Computed values

## CaAu4Ge [Pmma]
DFT (r2SCAN) results
real relative permittivity (n² − k²) at 633 nm: -2.7
ε2 at 633 nm: 18

## YIr₂Zn₄ [No. 136]
DFT (r2SCAN) results
N(EF) including spin-orbit coupling: 0.42 per eV per atom
cohesive energy including spin-orbit coupling: 3.68 eV atom⁻¹

## Mg₂RuAl₃ [No. 194]
DFT (r2SCAN) results
unscreened plasma frequency: 4.55 eV
Fermi velocity vF (rms): 4.73 ×10⁵ m/s
ρ0λ product: 12.4 ×10⁻¹⁶ Ω m²
lowest free-carrier plasma energy: 3.55 eV
max. plasma freq.: 6.09 eV
resistivity × MFP along the best axis: 7.74 ×10⁻¹⁶ Ω m²

## NdCu₂Ge₂ [No. 139]
DFT (r2SCAN) results
Ge quadrupolar coupling magnitude: 31.9 MHz
highest pure quadrupole resonance frequency of germanium: 5.31 MHz

## Rb2CdCl3F [Immm]
hybrid DFT (HSE06) results
calculated band gap Eg: 4.99 eV

## Hf₂CoSn₂ [No. 12]
DFT (r2SCAN) results
net magnetic moment μ: 0.00 μ_B/atom

## Cd₂ScPaO₆ [No. 146]
r²SCAN shifted to the HSE06 gap results
no(589 nm): 2.13
refractive index along the c axis at 589 nm: 2.10

## Y₅Ru₂In₂ [No. 64]
DFT (r2SCAN) results
wavelength of the reflectance dip: 450 nm
R at the reflectance dip: 50 %

## BaBi₆O₄(PO₄)₄ [No. 2]
DFT (r2SCAN) results
mean Bader effective charge QB of Ba: 1.65 e
mean Bader effective charge QB of Bi: 2.06 e
mean Bader effective charge QB of P: 3.86 e
mean Bader effective charge QB of O: -1.47 e

## CuRhSnS₄ [No. 74]
DFT (r2SCAN) results
bulk modulus B: 96 GPa

## NaGaCl₃ [No. 11]
r²SCAN+rVV10 results
minimum gallium–chlorine bond distance d_min: 2.24 angstrom
minimum sodium–chlorine bond distance d_min: 2.75 angstrom

## Y₅RhPt₂ [No. 55]
DFT (r2SCAN) results
hyperbolic spectral bandwidth Δ(ħω): 0.00 eV
mean interband ε″ (800–2500 nm): 39